SevenNet-0 (machine-learned potential) predicts that Li<sub>2</sub>PbTa<sub>2</sub>O<sub>7</sub> (#139) has an elastic constant C44 of 69.33 GPa, a Poisson's ratio (Hill average) of 0.240, a longitudinal speed of sound in a polycrystal of 5.063 km/s, a transverse speed of sound in a polycrystal of 2.960 km/s and an elastic Debye temperature of 423.1 K.